Calculated properties

| Compound | Symmetry | System | Method | Remark | Result |
|---|---|---|---|---|---|
| reactant complex for gas-phase oxidative addition of CH3OH to CuCl to give CuH(CH3O)Cl | - | singlet state | ωB97X-D3(BJ) | - | O-H distance (bond that the reaction breaks) 0.96 Å; O-H Mayer bond order (bond that the reaction breaks) 0.95; Cu-O distance (bond that the reaction forms) 1.96 Å; Cu-O Mayer bond order (bond that the reaction forms) 0.35; Cu-H distance (bond that the reaction forms) 2.51 Å; Cu-H Mayer bond order (bond that the reaction forms) 0.00 |
| aniline adsorbed on β-Si3N4(0001) with 6.0 OH and 6.0 NH per nm² | - | molecular adsorbate, areal density 0.67 nm⁻² | r²SCAN+rVV10 | the surface is metastable, as it has a lower form | deformation energy of the surface 0.15 eV; deformation energy of the adsorbate 0.01 eV; interaction energy of the deformed adsorbate and surface -0.94 eV; nonlocal dispersion term of the adsorption energy -0.33 eV |
| MoAl5 | P6322 | r2SCAN structure | PBEsol + Boltzmann transport with a constant relaxation time | the same calculation in r2SCAN missed its lab check on Hall coefficients for a constant mean free path; a component's sign depends on the scattering that is assumed | ordinary weak-field Hall coefficient at 295 K (negative if electron-like) (field along a) -3.72 ×10⁻¹⁰ m³/C; ordinary weak-field Hall coefficient at 295 K (negative if electron-like) (field along c) -2.09 ×10⁻¹⁰ m³/C; ordinary weak-field Hall coefficient at 295 K (negative if electron-like) (averaged over directions) -3.18 ×10⁻¹⁰ m³/C |
| monoclinic (P21/c) ZrO2 with La on 3.12% of the cation sites, Ga on 3.12% of the cation sites and compensating vacancies on 1.56% of the O sites | - | stress-free, one quasi-random Zr30LaGaO63 cell | r²SCAN+rVV10 | - | mean Born effective charge of La 4.36 e; mean Born effective charge of Zr 5.27 e; mean Born effective charge of Ga 3.71 e; mean Born effective charge of O -2.64 e |
| RP Ca3Zr2O7 | - | (001) film at -2% biaxial strain, space group Cmc21, the ideal Ruddlesden-Popper cell's axes a ≤ b | DFT-PBEsol | not checked against measurements | lattice constant a 3.942 Å; lattice constant b 3.942 Å; lattice constant c 20.066 Å; volume per formula unit 155.92 Å³; mean bond angle at the anions that join octahedra 144.7 degrees |
| unpassivated Mo(110) surface | - | reaction SiH2Cl2 → SiH2Cl* + Cl* (dissociative adsorption), 1.12 nm² simulation cell | r²SCAN+rVV10 | - | zero-point correction to the activation barrier (from the adsorbed state) -0.02 eV; zero-point correction to the transition-state energy (relative to the separated reactants) -0.07 eV; zero-point correction to the adsorption energy before reaction -0.05 eV; zero-point correction to the reaction energy (from the separated reactants to the product) -0.08 eV |
| an extra Be atom in amorphous Si3N4 | - | mean over cells' lowest sites | HSE06 on r²SCAN geometries | not checked against measurements; a learned potential made the glass; the guest binds to a flaw of the glass in some cells | transition level above valence band (+2/0) 2.16 eV |
| IGZO | No. 10 | (V(O)–Li(Zn)) defect complex, ordered cation arrangement, most stable geometry at each charge q | hybrid DFT (HSE06) | a charge isn't stable at this strain; not checked against measurements | transition level above the valence band top at +2% biaxial strain in the (001) plane (+1/-1) 2.887 eV |
| polar orthorhombic (Pca21) HfO2 with Gd on 12.5% of the cation sites and compensating vacancies on 3.12% of the O sites | - | (001) film at +2% biaxial strain, one quasi-random Hf28Gd4O62 cell, single domain, axis 1 the long one and 3 along the polarization as counted from fluorite | r²SCAN+rVV10 | not checked against measurements | elastic constant C11 169 GPa; elastic constant C22 316 GPa; elastic constant C33 328 GPa; elastic constant C23 91 GPa; elastic constant C13 49 GPa; elastic constant C12 35 GPa |
| clean (111) facet of Cu | - | reaction Si(nBu)(OH)3 → C4H11O3Si* + H* (by C-H scission; Si(nBu)(OH)3 = butyltrihydroxysilane), 0.88 nm² periodic slab model | r²SCAN+rVV10 | this method missed its lab check on barriers; crowded by its periodic images | activation barrier (from the adsorbed state) 1.43 eV; transition-state energy (relative to the separated reactants) 0.31 eV |
| gaseous GeCl2(C2H4)⁺ | - | doublet, cation of: dichloro(ethylene)germanium | ωB97X-D3(BJ) | - | Hirshfeld charge on the Ge atom 0.54 e; Hirshfeld charge on each Cl atom 0.00 e; Hirshfeld charge on the ethylene ligand 0.46 e; Hirshfeld spin population on the Ge atom 0.48; Hirshfeld spin population on each Cl atom 0.14; Hirshfeld spin population on the ethylene ligand 0.24 |
| polar orthorhombic (Pca21) HfO2 with Nd on 6.25% of the cation sites and compensating vacancies on 1.56% of the O sites | - | film orientation (001), +2% biaxial strain, Hf30Nd2O63 simulation cell, one quasi-random structure | r²SCAN+rVV10 | - | volume per cation site 34.64 Å³; mean polar displacement of the anions from their fluorite sites 0.253 Å; mean in-plane stress (positive if tensile) 8.0 GPa |
| reaction Ru(tmm)(CO)3* → Ru(CH2C(CH)CH2)(CO)3* + H* on Ru(10-11) | - | tmm: trimethylenemethane | RPBE//rev-vdW-DF2 | this method puts whole depositions too far uphill | reaction energy (each species adsorbed separately) -0.68 eV |
| wurtzite AlN with B on 4.17% of the cation sites | - | (0001) film at -2% biaxial strain, one quasi-random Al46B2N48 cell, single domain | DFT (LDA) | not checked against measurements | elastic constant C11 443 GPa; elastic constant C12 177 GPa; elastic constant C13 118 GPa; elastic constant C33 440 GPa; elastic constant C44 110 GPa |
| titanium disilicide | No. 63 | randomly placed interstitial O atoms, defect-to-lattice-site ratio 12.1:100 | DFT-PBEsol | a cell changed shape, which a film might not allow | root-mean-square displacement of the atoms from their lattice sites 0.32 Å; largest principal strain against the perfect crystal at equal volume (in any cell, uncertain by up to 2 points) 6.8 %; mean number of Si neighbors of an interstitial 1.2; mean number of Ti neighbors of an interstitial 3 |
| copper dialuminide | No. 140 | Ni(Cu) center, rich limits from the elemental reference phases or the onset of spontaneous vacancy formation, neglecting secondary compound phases | PBEsol on r²SCAN geometries | not checked against measurements | solution energy (Cu-rich, Ni from bulk Ni) -0.91 eV; solution energy (Al-rich, Ni from bulk Ni) -1.43 eV |